Simulation summary

We ran HSE06 on a Cu-on-Si substitution in α-quartz SiO2 (P3_221) (charge 0, spin 3/2, about C2 symmetry, nucleus: O with 1 Si at 1.63 Å and 1 Cu at 1.78 Å, 1.78 Å from the atom with the most spin, mean of 2 alike) and found that its ¹⁷O isotropic hyperfine coupling constant is -19.6 MHz, its oxygen-17 anisotropic hyperfine constant b, defined by A∥ = a + 2b is -15.6 MHz, its ¹⁷O quadrupole coupling constant is -6.63 MHz, its η is 0.77, its net spin within the atom's Voronoi cell is 0.412 electrons and its s-orbital spin population in the atom's PAW sphere is 0.010 electrons. We ran DD-PBE0 on HSE06 geometries on an Ag-on-Ga substitution in InGaZnO4 (P2/m) (Ga and Zn ordered in rows, charge +1, spin 1/2, about Cs symmetry, nucleus: O with 1 Ga at 1.86 Å, 1 Ag at 2.00 Å and 1 Zn at 2.02 Å, 3.48 Å from the atom with the most spin, mean of 2 alike) and found that its ¹⁷O isotropic hyperfine coupling constant is -2.82 MHz, its oxygen-17 anisotropic hyperfine constant b, defined by A∥ = a + 2b is -10.5 MHz and its net spin within the atom's Voronoi cell is 0.055 electrons. We ran PBEsol on HSE06 geometries on Ge on Al's site next to interstitial H in α-Al2O3 (R-3c) (charge +1, spin 1/2, about C1 symmetry, nucleus: O with 1 H at 0.99 Å and 3 Al at 1.90 to 2.08 Å, 2.45 Å from the atom with the most spin) (remark: this charge is never the stable one) and found that its ¹⁷O isotropic hyperfine coupling constant is -77.8 MHz, its oxygen-17 anisotropic hyperfine constant b, defined by A∥ = a + 2b is -3.06 MHz, its ¹⁷O quadrupole coupling constant is -4.48 MHz and its net spin within the atom's Voronoi cell is 0.042 electrons. When Ru in an interstitial position in monoclinic HfO2 (P2_1/c) (charge +3, spin 1/2, about Ci symmetry, nucleus: O with 1 Ru at 1.98 Å and 3 Hf at 2.19 to 2.22 Å, 1.98 Å from the atom with the most spin, mean of 2 alike) is calculated with PBEsol on HSE06 geometries, the ¹⁷O isotropic hyperfine coupling constant is -3.14 MHz, the oxygen-17 anisotropic hyperfine constant b, defined by A∥ = a + 2b is -12.8 MHz, the ¹⁷O quadrupole coupling constant is -3.57 MHz and the net spin within the atom's Voronoi cell is 0.082 electrons. We ran DD-PBE0 on HSE06 geometries on a C-on-O substitution in B4 ZnO (charge +1, spin 3/2, about C3v symmetry, nucleus: O with 4 Zn at 1.94 to 1.99 Å, 3.22 Å from the atom with the most spin, mean of 3 alike) (remark: this charge is never the stable one) and found that its ¹⁷O isotropic hyperfine coupling constant is -4.07 MHz, its oxygen-17 anisotropic hyperfine constant b, defined by A∥ = a + 2b is -2.78 MHz, its ¹⁷O quadrupole coupling constant is -0.54 MHz and its net spin within the atom's Voronoi cell is 0.044 electrons. When a vacancy of Ge in rutile GeO2 (P42/mnm) (charge 0, spin 1, about Cs symmetry, nucleus: O with 2 Ge at 1.73 to 1.77 Å, 2.49 Å from the atom with the most spin) is calculated with DD-PBE0 on HSE06 geometries (remark: a lower, rearranged state exists; the state is in doubt; the ground state is unsure), the ¹⁷O isotropic hyperfine coupling constant is 1.83 MHz, the oxygen-17 anisotropic hyperfine constant b, defined by A∥ = a + 2b is -1.92 MHz, the ¹⁷O quadrupole coupling constant is -8.51 MHz and the net spin within the atom's Voronoi cell is 0.021 electrons. When Al on Ti's site next to a vacancy of O in anatase TiO2 (I41/amd) (charge +2, spin 1/2, about C1 symmetry, nucleus: O with 3 Ti at 1.92 to 2.00 Å, 2.73 Å from the atom with the most spin) is calculated with HSE06 (remark: the defect's images may have set the spin's place), the ¹⁷O isotropic hyperfine coupling constant is -7.86 MHz, the oxygen-17 anisotropic hyperfine constant b, defined by A∥ = a + 2b is -5.88 MHz, the ¹⁷O quadrupole coupling constant is -1.14 MHz, the η is 0.89, the net spin within the atom's Voronoi cell is 0.033 electrons and the s-orbital spin population in the atom's PAW sphere is 0.001 electrons. We ran DD-PBE0 on HSE06 geometries on a Cr-on-Ga substitution in β-Ga2O3 (C2/m) (charge +2, spin 1/2, on the Ga site with 4 O at a mean 1.84 Å, about Cs symmetry, nucleus: O with 1 Cr at 1.71 Å and 2 Ga at 1.92 to 2.13 Å, 1.71 Å from the atom with the most spin, mean of 2 alike) and found that its ¹⁷O isotropic hyperfine coupling constant is 4.85 MHz, its oxygen-17 anisotropic hyperfine constant b, defined by A∥ = a + 2b is -10.0 MHz and its net spin within the atom's Voronoi cell is -0.003 electrons. We ran PBEsol on HSE06 geometries on a Ge-on-Hf substitution in HfZrO4 (Pc) (polar orthorhombic phase, Hf and Zr in alternate (001) planes, charge -1, spin 1/2, about C1 symmetry, nucleus: O with 1 Ge at 1.86 Å, 1 Hf at 2.14 Å and 1 Zr at 2.20 Å, 1.86 Å from the atom with the most spin) (remark: this charge is never the stable one) and found that its ¹⁷O isotropic hyperfine coupling constant is -64.6 MHz, its oxygen-17 anisotropic hyperfine constant b, defined by A∥ = a + 2b is -15.9 MHz, its ¹⁷O quadrupole coupling constant is -4.17 MHz and its net spin within the atom's Voronoi cell is 0.100 electrons. We ran r²SCAN on HSE06 geometries on the O self-interstitial in rock-salt MgO (charge -1, spin 1/2, about D3d symmetry, nucleus: O with 6 Mg at 2.00 to 2.25 Å, 2.47 Å from the atom with the most spin, mean of 6 alike) (remark: this charge is never the stable one; in a test radical the isotropic part was over 25% off the all-electron value) and found that its ¹⁷O isotropic hyperfine coupling constant is -9.11 MHz and its oxygen-17 anisotropic hyperfine constant b, defined by A∥ = a + 2b is -2.66 MHz. We ran PBEsol on HSE06 geometries on Mg on In's site next to a vacancy of In in bixbyite In2O3 (Ia-3) (charge 0, spin 1, on the In site with 6 O at a mean 2.18 Å and the In site with 6 O at a mean 2.19 Å, about C1 symmetry, nucleus: O with 3 In at 2.07 to 2.15 Å, 2.82 Å from the atom with the most spin) and found that its ¹⁷O isotropic hyperfine coupling constant is -3.29 MHz, its oxygen-17 anisotropic hyperfine constant b, defined by A∥ = a + 2b is -5.22 MHz, its ¹⁷O quadrupole coupling constant is 5.09 MHz and its net spin within the atom's Voronoi cell is 0.066 electrons. We ran r²SCAN on HSE06 geometries on a P-on-Si substitution in zircon-type HfSiO4 (charge 0, spin 1/2, about C2 symmetry, nucleus: O with 1 P at 1.68 Å and 2 Hf at 2.12 to 2.17 Å, 1.68 Å from the atom with the most spin, mean of 2 alike) (remark: this charge is never the stable one; in a test radical the isotropic part was over 25% off the all-electron value) and found that its ¹⁷O isotropic hyperfine coupling constant is -154 MHz and its oxygen-17 anisotropic hyperfine constant b, defined by A∥ = a + 2b is -27.2 MHz.